Within r2SCAN, the point defect Hf_Ti in orthorhombic MoTi2Ge6 [C222, orthorhombic] (substituted fraction x = 1/8) is found to have a substitution energy E_sub of 0.08 eV.